First-principles data

Al2O3 (space group R-3) / rigid-ion Morse (force field) / bulk modulus 237 GPa [observed: Al2O3 (corundum, R-3c): bulk modulus 257 GPa (isothermal)]